Simulation summary

[rev-vdW-DF2 on r2SCAN+rVV10 geometries] amorphous MgAl2O4, reaction Mg-O + H2O → Mg-OH + H-O of one molecule with one Mg-O bond, at one 2.2 Å bond picked as typical, with the attacked Mg bonded to 5 O, and the leaving O to 2 Al and 2 Mg at angles of 90°, 95° and 106° to the bond (remark: barely checked against measurements; a learned potential made the glass; other bonds change too; probably about 0.2 eV too low, to judge by coupled cluster on molecules; the search is unsure in glasses with a metal): transition-state energy (relative to the free gas and the empty glass) = 1.41 eV, activation barrier (from the molecule's lowest state beside the bond) = 0.24 eV
[optB88-vdW//r2SCAN+rVV10] OH-terminated amorphous SiO2 (4.1 OH nm⁻²), reaction O-H* + Ta(NMe2)5 → O-Ta(NMe2)4* + HNMe2 (Ta(NMe2)5 = pentakis(dimethylamido)tantalum) at a full inhibitor layer of bis(dimethylamino)dimethylsilane (bound by SiMe2(NMe2)2 + H* → SiC4H12N* + C2H7N; 2.1 per nm²), less one molecule per cell,, 1.45 nm² surface unit cell (remark: not checked against measurements; one patch of a glass that a learned potential made; the reference layer relaxed to a lower form; the slab has a lower form): transition-state energy (relative to the separated reactants) = -0.78 eV, activation barrier (from the adsorbed state) = 0.43 eV, shift of the transition-state energy by the inhibitor (inhibited less uninhibited surface, each at its best site) = 0.68 eV, reaction energy (from the separated reactants to the adsorbed products) = -1.37 eV, reaction energy (from the separated reactants to the separated products) = -0.75 eV
[r2SCAN+rVV10] OH-terminated amorphous Al2O3 (7.2 OH nm⁻²), reaction [C5H9O2]* + MoCl5 → Cl* + [C5H9O2]MoCl4 at a full inhibitor layer of pivalic acid (bound by tBuCOOH + OH* → C5H9O2* + H2O; 3.6 per nm²), less one molecule per cell,, 1.11 nm² surface unit cell (remark: not checked against measurements; from a constrained structure, not a true saddle; one patch of a glass that a learned potential made; the slab has a lower form): transition-state energy (relative to the separated reactants) = 0.36 eV, activation barrier (from the adsorbed state) = 1.14 eV
[r2SCAN+rVV10] OH-terminated amorphous HfO2 (6.7 OH nm⁻²), reaction O-[C6H11]* + HfCp(NMe2)3 → O-Hf(C5H5)(NMe2)2* + [C6H11]NMe2 (HfCp(NMe2)3 = (cyclopentadienyl)tris(dimethylamido)hafnium) at a full inhibitor layer of 3-hexyne (bound by hexyne + H* → C6H11*; 2.5 per nm²), less one molecule per cell,, 1.19 nm² surface unit cell (remark: not checked against measurements; an unconfirmed saddle; one patch of a glass that a learned potential made): transition-state energy (relative to the separated reactants) = 0.46 eV, activation barrier (from the adsorbed state) = 1.54 eV
[rev-vdW-DF2//r2SCAN+rVV10] bare Ru(0001), reaction [C2F3O2]* + HfCp(NMe2)3 → NMe2* + [C2F3O2]Hf(C5H5)(NMe2)2* (HfCp(NMe2)3 = (cyclopentadienyl)tris(dimethylamido)hafnium) at a full inhibitor layer of CF3COOH (bound by CF3COOH → C2O2F3* + ½ H2; 6.3 per nm²), 1.57 nm² cell (remark: not checked against measurements; a surface atom is drawn up, over an unknown barrier; from a constrained structure, not a true saddle; its electronic state is in doubt): transition-state energy (relative to the separated reactants) = 7.99 eV
[r2SCAN+rVV10] W (110), bare, reaction Hf(NMe2)4 → C8H23HfN4* + H* (by C-H scission; Hf(NMe2)4 = tetrakis(dimethylamido)hafnium) at a full inhibitor layer of trimethoxy(phenyl)silane (bound by SiPh(OMe)3 → SiC9H13O3* + ½ H2; 1.3 per nm²), less one molecule per cell,, 1.48 nm² surface unit cell (remark: not checked against measurements): transition-state energy (relative to the separated reactants) = -2.53 eV, activation barrier (from the adsorbed state) = 0.32 eV, shift of the transition-state energy by the inhibitor (inhibited less uninhibited surface, each at its best site) = 1.08 eV, reaction energy (from the separated reactants to the adsorbed products) = -4.08 eV
[rev-vdW-DF2//r2SCAN+rVV10] hydroxylated m-ZrO2(-111) with 4.5 bridging OH/nm², reaction O-H* + MoO2Cl2 → O-MoO2Cl* + HCl at a full inhibitor layer of butylphosphonic acid (bound by BuPO3H2 + OH* → PC4H10O3* + H2O; 4.5 per nm²), less one molecule per cell,, 1.33 nm² surface unit cell (remark: not checked against measurements; from a constrained structure, not a true saddle; the reference layer relaxed to a lower form): transition-state energy (relative to the separated reactants) = 0.53 eV, activation barrier (from the adsorbed state) = 1.05 eV, shift of the transition-state energy by the inhibitor (inhibited less uninhibited surface, each at its best site) = 2.25 eV
[optB88-vdW//r2SCAN+rVV10] OH-terminated amorphous TiO2 (4.1 OH nm⁻²), reaction O-H* + Hf(NMe2)4 → O-Hf(NMe2)3* + HNMe2 (Hf(NMe2)4 = tetrakis(dimethylamido)hafnium) at a full inhibitor layer of bis(dimethylamino)dimethylsilane (bound by SiMe2(NMe2)2 + H* → SiC4H12N* + C2H7N; 2.0 per nm²), less one molecule per cell,, 1.46 nm² surface unit cell (remark: not checked against measurements; an unconfirmed saddle; one patch of a glass that a learned potential made): transition-state energy (relative to the separated reactants) = -1.40 eV, activation barrier (from the adsorbed state) = 0.70 eV, shift of the transition-state energy by the inhibitor (inhibited less uninhibited surface, each at its best site) = 0.77 eV
[HSE06-D3(BJ)//r2SCAN+rVV10] Cu2O(100) with a bridging OH density of 5.6 nm⁻², as a model of the native oxide on Cu, reaction [C4H12NSi]* + Ru(tmm)(CO)3 → [C4H12NSi]Ru(tmm)(CO)2* + CO (Ru(tmm)(CO)3 = tricarbonyl(trimethylenemethane)ruthenium) at a full inhibitor layer of bis(dimethylamino)dimethylsilane (bound by SiMe2(NMe2)2 + H* → SiC4H12N* + C2H7N; 1.4 per nm²), less one molecule per cell,, 1.43 nm² surface unit cell (remark: not checked against measurements; an unconfirmed saddle): transition-state energy (relative to the separated reactants) = 1.53 eV, activation barrier (from the adsorbed state) = 2.31 eV
[rev-vdW-DF2//r2SCAN+rVV10] Co (0001), bare, reaction Ru(EtCp)2 → C14H17Ru* + H* (by C-H scission; Ru(EtCp)2 = bis(ethylcyclopentadienyl)ruthenium) at a full inhibitor layer of butanal (bound by butanal → C4H7O* + ½ H2; 6.1 per nm²), 1.47 nm² surface unit cell (remark: not checked against measurements; a structure isn't fully relaxed; from a constrained structure, not a true saddle; the inhibitors move aside, over an unknown barrier): transition-state energy (relative to the separated reactants) = 3.80 eV, activation barrier (from the adsorbed state) = 4.25 eV, shift of the transition-state energy by the inhibitor (inhibited less uninhibited surface, each at its best site) = 4.19 eV
[r2SCAN+rVV10] bare TiN(100), reaction RuCp2 → C10H9Ru* + H* (by C-H scission, with the H going to the surface's N; RuCp2 = bis(cyclopentadienyl)ruthenium) at a full inhibitor layer of acetylacetone (enol) (bound by Hacac → C5H7O2* + ½ H2; 3.4 per nm²), 1.78 nm² cell (remark: not checked against measurements; from a constrained structure, not a true saddle): transition-state energy (relative to the separated reactants) = 4.93 eV, activation barrier (from the adsorbed state) = 5.52 eV, shift of the transition-state energy by the inhibitor (inhibited less uninhibited surface, each at its best site) = 4.69 eV
[ωB97M-V//r2SCAN+rVV10] amorphous Si3N4 with 4.3 NH2 and 4.3 NH per nm², reaction [C4H7O2]* + Ru(tmm)(CO)3 → [C4H7O2]Ru(tmm)(CO)2* + CO (Ru(tmm)(CO)3 = tricarbonyl(trimethylenemethane)ruthenium) at a full inhibitor layer of butanoic acid (bound by nPrCOOH + NH2* → C4H7O2* + NH3; 4.3 per nm²), 1.16 nm² cell (remark: not checked against measurements; its edge-sharing tetrahedra may be unusually reactive; one patch of a glass that a learned potential made; the slab has a lower form): transition-state energy (relative to the separated reactants) = 1.44 eV, activation barrier (from the adsorbed state) = 2.05 eV, reaction energy (from the separated reactants to the adsorbed products) = 1.31 eV, reaction energy (from the separated reactants to the separated products) = 1.15 eV
[PBE0-D3(BJ) on r2SCAN+rVV10 geometries] methylated silica glass (SiCOH) with three Si atoms per methyl group (simulation cell Si30C10O55H30), reaction Si-O + H2 → Si-H + H-O of one molecule with one Si-O bond, one 1.63 Å bond chosen for a low-energy final state, first coordination shell 3 O + 1 C around the attacked Si and 2 Si around the leaving O, whose bond angle is 145° (remark: barely checked against measurements; the glass is a bond-switching model; probably about 0.2 eV too low, to judge by coupled cluster on molecules): transition-state energy (relative to the free gas and the empty glass) = 2.52 eV, activation barrier (from the molecule's lowest state beside the bond) = 2.60 eV
[optB88-vdW//r2SCAN+rVV10] Mo (110), bare, reaction [C4H9S]* + AlEt3 → Et* + [C4H9S]AlEt2 (AlEt3 = triethylaluminium) at a full inhibitor layer of butanethiol (bound by BuSH → C4H9S* + ½ H2; 5.9 per nm²), 1.54 nm² surface unit cell (remark: not checked against measurements; from a constrained structure, not a true saddle): transition-state energy (relative to the separated reactants) = 3.38 eV, activation barrier (from the adsorbed state) = 4.10 eV